Calculated properties

A (101̄0) slab of Rh₂In₂Sn (thickness t ≈ 8 Å (ordered-cell indices), Pb substitution at the outermost In sites) was studied in PBEsol+DMFT, where its calculated energy gap equals 0.00 eV.
Mg5NiZn4 [P4/mmm] was studied in WC, where its calculated energy gap equals 0.00 eV.
The (1 1 1) surface of L12 MgPt₃ (film thickness 9.0 Å) was studied in r2SCAN+SOC, where its surface formation energy equals 1.63 J/m^2.
The (0 0 1) surface of Ca₂Pd₆Sb [C2/m] (film thickness 12.1 Å) was studied in LDA, where its average DOS within approximately ±0.2 eV of the Fermi level equals 0.446 states/eV per atom.